Calculated properties

compound; space group; theory; compression modulus [GPa]
K4ClF3; No. 221; DFT (PBE); 23